Computed values

[r2SCAN molecular dynamics] SiO2, recoiling Si atom, α-quartz structure, bonded to 4 O, 180-atom cell at 0 K, kicked about 3° off [0001], 42° from pointing at a bonded neighbour, on a line that passes 0.9 Å from the O atom 4.3 Å ahead, one trajectory after a recoil of 46.9 eV: potential energy over the perfect crystal's (at 414.99 fs) = 23.67 eV
[r2SCAN molecular dynamics] hafnium oxide, O primary knock-on atom (PKA), baddeleyite structure, monoclinic angle β = 99°, a < b < c, 0 K, cell size 192 atoms, knock-on atom 4-coordinated by hafnium, initial kinetic energy 42.8 eV, directed about 3° from [100] and 61° from one of its outward bond vectors, recoil axis offset 1.1 Å from the oxygen atom 2.8 Å ahead, single simulation: potential energy over the perfect crystal's (at 27.44 fs) = 19.48 eV, potential energy over the perfect crystal's (at 41.25 fs) = 20.82 eV, potential energy over the perfect crystal's (at 62.71 fs) = 25.57 eV, potential energy over the perfect crystal's (at 93.6 fs) = 28.70 eV, potential energy over the perfect crystal's (at 140.85 fs) = 24.10 eV, potential energy over the perfect crystal's (at 208.33 fs) = 19.86 eV
[r2SCAN molecular dynamics] InGaZnO4, recoiling O atom, layered, Ga/Zn-ordered structure, axes b < a < c, bonded to 1 Ga and 3 In, 182-atom cell at 0 K, kicked about 3° off [001], 56° from pointing at a bonded neighbour, on a line that passes 1.7 Å from the O atom 4.5 Å ahead, one trajectory after a recoil of 15.7 eV (remark: may be off, as a trajectory didn't conserve energy well): potential energy over the perfect crystal's (at 27.37 fs) = 9.55 eV, potential energy over the perfect crystal's (at 43.29 fs) = 11.63 eV, potential energy over the perfect crystal's (at 63.42 fs) = 9.50 eV, potential energy over the perfect crystal's (at 94.01 fs) = 10.85 eV, potential energy over the perfect crystal's (at 139.01 fs) = 10.79 eV, potential energy over the perfect crystal's (at 210.26 fs) = 10.02 eV
[r2SCAN molecular dynamics] molybdenum disulfide, S primary knock-on atom (PKA), 2H phase, Mo coordination 3, 150 atoms, 0 K, r2SCAN+rVV10 a and c, Miller-Bravais recoil direction [-0.18 -0.82 1 0.12], 50° from the nearest bond, impact parameter 0.8 Å relative to the Mo atom 3.9 Å ahead, one trajectory, recoil energy 24.8 eV: potential energy over the perfect crystal's (at 3.7 fs) = 1.29 eV, potential energy over the perfect crystal's (at 5.61 fs) = 2.85 eV, potential energy over the perfect crystal's (at 8.62 fs) = 5.79 eV, potential energy over the perfect crystal's (at 11.87 fs) = 8.14 eV, potential energy over the perfect crystal's (at 17.8 fs) = 10.67 eV, potential energy over the perfect crystal's (at 26.74 fs) = 13.99 eV
[PBEsol on r2SCAN geometries] silicon carbide (#186), C primary knock-on atom (PKA), 4H polytype, single trajectory of a 32.6 eV PKA on one of the inequivalent sites, coordinated by 4 Si, 192-atom supercell at 0 K, recoil direction about 3° from [101̄0] and 59° from the direction to a bonded neighbor, impact parameter 0.7 Å with the Si atom 3.5 Å ahead (remark: not checked against measurements): potential energy over the perfect crystal's (at the trajectory's highest frame) = 24.44 eV
[r2SCAN molecular dynamics] aluminum fluoride, Al primary knock-on atom (PKA), α-AlF₃, coordination 6 (F), 176-atom cell at 0 K, knock-on direction ≈3° from [0001] and 52° from the nearest bonded neighbour, miss distance 1.4 Å to the F atom 1.1 Å ahead, single run with 9.09 eV recoil energy: potential energy over the perfect crystal's (at 4.09 fs) = 1.24 eV, potential energy over the perfect crystal's (at 5.49 fs) = 2.04 eV, potential energy over the perfect crystal's (at 8.33 fs) = 3.60 eV, potential energy over the perfect crystal's (at 11.43 fs) = 4.55 eV, potential energy over the perfect crystal's (at 17.04 fs) = 5.22 eV, potential energy over the perfect crystal's (at 24.65 fs) = 6.42 eV
[PBEsol on r2SCAN geometries] disilicon dinitride oxide, Si primary knock-on atom (PKA), sinoite-type, a > b > c, 3 N + 1 O coordinated site, 200 atoms, T = 0 K, PKA direction [0.15 0.22 -1], 48° off the closest bond, passing 0.8 Å from the N atom 3.1 Å ahead, one run with a 61.6 eV recoil (remark: not checked against measurements): potential energy over the perfect crystal's (at the trajectory's highest frame) = 45.24 eV
[RPBE on r2SCAN geometries] gallium nitride (#186), N primary knock-on atom (PKA), wurtzite, coordinated by 4 Ga, 192-atom supercell at 0 K, recoil direction about 3° from [0001̄] and 3° from the direction to a bonded neighbor, impact parameter 0.1 Å with the Ga atom 1.9 Å ahead, single trajectory at a recoil energy of 74 eV (remark: not checked against measurements; the pseudopotentials are a few % off in the closest collision): potential energy over the perfect crystal's (at the trajectory's highest frame) = 60.91 eV
[PBEsol on r2SCAN geometries] antimony telluride, Te primary knock-on atom (PKA), tetradymite, 3 Sb neighbours, 140 atoms, 0 K, r2SCAN+rVV10 lattice, kick direction [0.09 0.91 -1 0.08], 16° off the nearest bond, impact parameter 0.8 Å at the Sb atom 2.9 Å downstream, one simulation after a 17.2 eV kick (remark: not checked against measurements): potential energy over the perfect crystal's (at the trajectory's highest frame) = 9.56 eV